formula; space group; system; method; remark; result
AgZnVO4; I-4; electrons; HSE06+SOC; -; "highest power factor over relaxation time (300 K) 5.5 ×10¹⁰ W/(m K² s); highest power factor over relaxation time (600 K) 18 ×10¹⁰ W/(m K² s); highest power factor over relaxation time (900 K) 29 ×10¹⁰ W/(m K² s)"
orthorhombic KTlBr4; Pnna, orthorhombic; -; r2SCAN and r2SCAN+rVV10; -; "electronic permittivity 3.54; ionic permittivity 3.41; refractive index 1.88; birefringence 0.008; reflectance below the gap 0.094; electronic polarisability 23.0 Å³ per formula unit"
hexagonal Sm3WO6(BO3); P63, hexagonal; -; r²SCAN; without LO-TO splitting; highest zone-center phonon frequency 1326 cm-1
caoxite (CaC2O4·3H2O); -; -; r2SCAN+rVV10; -; "highest phonon frequency 3632 cm-1; highest longitudinal phonon frequency at gamma 3632 cm-1; mean phonon frequency 964 cm-1; Debye temperature of the mean phonon frequency 1850 K; widest phonon gap 1445 cm-1; zero point energy 179.4 meV/atom"